formula & space group & case & method & remark & result \\
\hline
PbWF6 & Fm-3m & - & DFT-LDA & doubtful: the average over energy may be far from the value at the Fermi level itself, and can even change the other way & electronic DOS in a window of about ±0.2 eV centered on the Fermi energy 1.888 states/eV per atom \\
ZrTiSn2C4 & P3m1 & - & PET-OMat-S (machine-learned potential) & - & volume per atom 15.8 A^3/atom \\
tetragonal CsKMnF2Cl4 & I-4m2 & - & WC & - & ΔH_f -1.87 eV per atom \\
MoSe3 & Im-3 & - & HSE06 hybrid DFT & - & calculated bandgap 0.00 eV \\
monoclinic InAl2P2Bi & Cm & - & DFT (PBEsol) & - & lowest zone-centre optic mode frequency (negative when imaginary) 49.43 cm⁻¹; orientation-averaged phonon thermal conductivity at 300 K 11.57 W/m-K; average lattice thermal conductivity of the isotopically pure crystal at 300 K 11.57 W/m-K \\
cubic TiAgZnAl & F-43m & - & HSE06 hybrid DFT & - & bulk modulus B 115 GPa \\
orthorhombic ordered Zn0.2Hg0.8S0.2Te0.8 & Imm2 & - & PET-MAD-S 1.6 (machine-learned potential) & - & lowest zone-centre optic mode frequency (negative when imaginary) 13.80 cm⁻¹ \\
MoSn3S7Se & P3m1 & - & r2SCAN+rVV10 & - & volume per atom 22.1 A^3/atom \\
rhombohedral ThOHI & R-3m & - & r2SCAN+D4 & - & ΔH_f -2.40 eV per atom \\
tetragonal Ga3Al2N2P3 & I-4m2 & - & HSEsol & - & calculated lowest direct bandgap 0.722 eV \\
L12 Pt3Sn & - & - & HSE06 hybrid DFT & - & calculated bandgap 0.00 eV \\
rhombohedral ordered Ge0.625Si0.375 & R3m & +1.2% uniaxial strain along [11-20] & PET-OMAD-S (machine-learned potential) & - & volume per atom 21.7 A^3/atom \\
MgLaPd2Ge2 & P-3m1 & - & BLYP & - & electronic DOS in a window of about ±0.2 eV centered on the Fermi energy 0.585 states/eV per atom \\
trigonal ordered Cs0.5Rb0.5CdAs & P-3m1 & on the lattice of CsKCd2As2 & MS2 & doubtful: the gap is so narrow that the bands may be crossed or inverted & calculated lowest direct bandgap 0.018 eV \\
cubic ordered Sr0.5Ca0.5Sc2O4 & F-43m & +1.5% biaxial strain in the (110) plane & rigid-ion Morse (force field) & - & lowest zone-centre optic mode frequency (negative when imaginary) 144.2 cm⁻¹ \\
trigonal MgTlBiCl6 & P312 & +1.2% biaxial strain in the (11-20) plane & DFT (PBEsol) & without LO-TO splitting & top zone-centre optical mode 271 cm⁻¹ \\